Computed values

Task: estimate the rVV10 result for Hg2SSe (R-3m).
Answer: enthalpy of formation -0.04 eV atom⁻¹

Task: estimate the PBE result for HfSiC2 (P63mc) (-0.8% biaxial strain in the (0001) plane).
Answer: electron band mass 0.50 m₀